| compound | symmetry | method | result |
|---|---|---|---|
| orthorhombic lanthanum hafnium oxide | Cmc2$_{1}$ | r²SCAN | volume 14.6 A^3/atom |
| Al2PN | R-3m | r²SCAN | theoretical smallest direct band-gap energy E$_{g}$,dir 2.42 eV |